## CaBNO5 (P3121)
SevenNet-l3i5 (machine-learned potential) results
remark: without LO-TO splitting
top zone-centre optical mode: 1217 1/cm

## MnFe2In3 (P4/mmm)
DFT (r2SCAN) results
remark: not the ground state; doubtful: it relaxed to a cell whose proportions differ from the given one's by over 8%; without LO-TO splitting
top zone-centre optical mode: 207 1/cm

## Nb2Mo2CN2 (Imm2)
SevenNet-0 (machine-learned potential) results
remark: without LO-TO splitting
top zone-centre optical mode: 558 1/cm

## MgLa3S (Pmmm)
hybrid DFT (HSE06) results
remark: without LO-TO splitting
top zone-centre optical mode: 330 1/cm

## C16H4F6P2Se2 (P-1)
rVV10 results
remark: without LO-TO splitting
top zone-centre optical mode: 3150 1/cm

## LiVRuSi (F-43m)
DFT-PBEsol results
remark: without LO-TO splitting
top zone-centre optical mode: 507 1/cm

## FePtPdNi (Pmm2)
MACE-MPA-0 (machine-learned potential) results
remark: without LO-TO splitting
top zone-centre optical mode: 236 1/cm

## titanium orthosilicate (P21)
rigid-ion Morse (force field) results
remark: without LO-TO splitting
top zone-centre optical mode: 1085 1/cm

## Sb7O5F11 (C2)
SevenNet-l3i5 (machine-learned potential) results
remark: without LO-TO splitting
top zone-centre optical mode: 604 1/cm

## Ti3Nb2VGeSi2 (Amm2)
PET-MAD-S 1.6 (machine-learned potential) results
remark: without LO-TO splitting
top zone-centre optical mode: 442 1/cm

## GaB3P2Sb2 (Amm2)
PET-OMAD-S (machine-learned potential) results
remark: without LO-TO splitting
top zone-centre optical mode: 662 1/cm

## C18H12N2O2 (C2), at 2 GPa
r²SCAN+D3(BJ) results
remark: without LO-TO splitting
top zone-centre optical mode: 3265 1/cm